Simulation summary

Formula, Space group, Method, Remark, Result
Al4P3As, P3m1, rev-vdW-DF2, -, mean atomic volume 21 Å3/atom
RhNb3, No. 223, PBEsol, without LO-TO splitting, highest Γ-point phonon frequency 281 1/cm